DFT results

According to ωB97X-D3(BJ), the gas-phase abstraction TS connecting the reactants WOF4 + SiH3 to the products WOF3 + SiH3F (reaction path with 2S+1 = 2) has a magnitude of the imaginary frequency of 200 cm-1, a W-Si distance (additional bond between the two reactants) of 2.79 Å, a W-Si Mayer bond order (additional bond between the two reactants) of 0.43, a total Hirshfeld charge on the first reactant's atoms of -0.12 e and a net spin population on the first reactant's atoms of 0.53. At the B3LYP-D4/C-PCM level, the second transition state in the aqueous cleavage of the In-O bond of InF2(H2O)-OIn(OH)2(H2O) (a cluster model of In2O3) by HF with H3O⁺ (3 further explicit waters, etchant at 1 mol/L, its parts already together, a path on which the metal first binds the new group; at this point: In-O breaks) shows a magnitude of the imaginary frequency of 81 cm-1. At the ωB97X-D3(BJ) level, the transition state of the gas-phase reaction Ru(C2H5)Cp(CO)2 + Si(OH)(OSiH3)3 → Ru(C2H5)(OH)(CO)2 + Si(OSiH3)3(cyclo[CHCHCHCHCH]) (singlet path, step 1 of 2; second reactant: a molecular model of a lone silanol; surface modeled: silica) (remark: another of the model's groups binds in the highest saddle, which may lie too low) shows a magnitude of the imaginary frequency of 177 cm-1 and a total Hirshfeld charge on the first reactant's atoms of 0.14 e. According to ωB97X-D3(BJ), the Pt(CH3O)2F4 + CH3OH → Pt(CH3O)3F3 + HF TS (protolysis, gas phase) (triplet pathway) has a magnitude of the imaginary frequency of 130 cm-1, a total Hirshfeld charge on the first reactant's atoms of -0.27 e and a net spin population on the first reactant's atoms of 1.00.